First-principles data

| crystal | space group | system | method | remark | result |
|---|---|---|---|---|---|
| double-layer WSSe with AbA BcB stacking order and S-terminated outer surfaces (planes S, W, Se, Se, W, S) | - | under -4% biaxial strain, stacking listed bottom to top, anions in uppercase | optB86b-vdW | not checked against measurements | valence band maximum relative to the vacuum above -5.848 eV; conduction band minimum relative to the vacuum above -4.516 eV |
| TaCl5 bound to hydroxylated bixbyite-phase In2O3(111), areal density of bridging OH 3.4/nm² | - | non-dissociative adsorption, θ = 0.56 nm⁻² | r2SCAN+rVV10 | a bond of the surface opens | shortest bond from adsorbate Cl to surface In 2.71 Å; shortest bond from adsorbate Ta to surface O 1.80 Å; largest change in Ta-Cl bond length on adsorption 0.340 Å |
| gas-phase reaction Hf(CH3O)(MeCp)2(CH3) + cyclo[CH2SiH2CH2SiH2] → Hf(CH2SiH2CH2SiH2OCH3)(MeCp)2(CH3) | - | second reactant: a molecular model of a carbosilane ring of two Si; surface modeled: a low-k organosilicate | transition-state theory with Eckart tunneling on r2SCAN-D4//ωB97X-D3(BJ) | not checked against measurements; part of the path wasn't followed, so the barrier may be higher | log10 of the rate constant in cm³ molecule⁻¹ s⁻¹ (100 °C, high-pressure limit) -30.0; log10 of the rate constant in cm³ molecule⁻¹ s⁻¹ (200 °C, high-pressure limit) -27.4; log10 of the rate constant in cm³ molecule⁻¹ s⁻¹ (300 °C, high-pressure limit) -25.7; log10 of the rate constant in cm³ molecule⁻¹ s⁻¹ (400 °C, high-pressure limit) -24.4 |
| hydroxylated m-HfO2(001) at a bridging OH coverage of 7.6 nm⁻² | - | Mo atom (in MoO2; bonded to 2 O, and to 3 O of the surface) of the adsorbed product of the step O-H* + O-MoO2Cl* → (O)2MoO2* + HCl (earlier: MoO2Cl2 binds at O-H and loses Cl as HCl), areal coverage of 0.95 per square nanometer | HSE06 ΔSCF on r2SCAN+rVV10 geometries | its lab check passed, but had no case like this; its calibration, in a metal, may not carry over; the product may have lower forms; less sure, as electrons probably drifted into a level that the hole pulls down; functionals disagree widely; less sure for a transition metal in a compound | core-level Mo 3d5/2 binding energy (from the vacuum level of the adsorbate-free surface, calibrated to one measured line) 238.29 eV |
| β-Si3N4(10-10) (clean starting surface, H(ads) surface density 6.0 nm⁻²) | - | reaction 1/2 H2(g) → H(surface), 1.32 nm² surface cell | RPBE//r2SCAN+rVV10 | not checked against measurements; a rebuilt layer, which a real surface needn't reach | mean reaction energy (from zero up to this coverage) -1.46 eV; mean reaction energy (from 4.5 per nm² up to this coverage) -1.31 eV |
| bare Ru(0001) | - | band of the antisymmetric deformation of CH3 bonded to C (mixed with the umbrella of CH3 bonded to C; the 3rd highest in wavenumber of 3 such; one mode per cell) at the reacting site after the step Cu(acac)2 → Cu(acac)* + acac*, 1.0 nm² cell | r2SCAN+rVV10 | not checked against measurements; the product may have lower forms | infrared intensity (per cell, field normal to the surface) 1.8 km/mol |
| TiRuP | P-62m | (11-20) surface orientation, [0001] transport direction, no grain boundaries, purely diffuse surface scattering | RPBE + a Boltzmann size-effect model | not checked against measurements; its bulk resistivity comes from a calculation that missed its lab check; the phonons aren't converged; the lattice has imaginary phonons at 295 K in one or more functionals; the mean free path is too short for Boltzmann transport to be reliable | square-wire resistivity at 295 K (5 nm wide) 206 μΩ cm; square-wire resistivity at 295 K (10 nm wide) 202 μΩ cm; square-wire resistivity at 295 K (20 nm wide) 200 μΩ cm |
| bare Ge(100), with buckled dimers (p(2×2)) | - | band of the Ge-Cl stretch of Cl bonded to Ge (2 modes per cell) at the reacting site after the step MoO2Cl* → MoO2* + Cl* (earlier: MoO2Cl2 dissociates at its bond to Cl), 1.3 nm² cell | r2SCAN+rVV10 | not checked against measurements; the product may have lower forms | infrared intensity (per cell, field normal to the surface) 23 km/mol |
| polar orthorhombic HfO2 (space group 29) with cation-site Y at 12.5% and compensating O vacancies on 3.12% of the O sublattice | - | film orientation (111), biaxial strain 0%, one Hf28Y4O62 SQS, switching path: uniform, via Pbcm, oxygen through the cation planes | GGA-PBEsol | not checked against measurements | switching barrier 179.1 meV per formula unit; energy of the reversed state relative to the start, with the dopants left in place 19.9 meV per formula unit; spontaneous polarization (half the charge switched along c) 70.0 μC/cm² |
| rutile germanium dioxide | P42/mnm | iron incorporated on the germanium sublattice, charge -1, spin 5/2, about D2h symmetry, nucleus: Fe with 6 O at 1.96 to 1.99 Å, part of the defect and with the most spin | PBEsol on HSE06 geometries | - | net spin on the atom (in its Voronoi cell) 4.048 electrons |
| transition state for the gas-phase ligand-exchange reaction WBr5 + TiCl4 → WBr4Cl + TiBrCl3 | - | doublet (S = 1/2) path, step 1 of 2 | ωB97X-D3(BJ) | - | magnitude of the imaginary frequency 34 cm-1; total Hirshfeld charge on the first reactant's atoms -0.02 e; net spin population on the first reactant's atoms 1.00 |
| gas-phase dissociative electron attachment e⁻ + Mg(EtCp)F → Mg(EtCp)⁻ + F | - | - | ωB97M-V//ωB97X-D3(BJ) | not checked against measurements | thermochemical threshold energy at 0 K 5.01 eV |